Computed values

Formula	Space group	Case	Functional	Calculated band-gap energy [eV]
CdMgBr4	-	two-dimensional structure	WC	3.4
MoTaV2S8	P-6m2	(0001) in-plane biaxial strain of +2.25%	PBE+D3(BJ)	0.0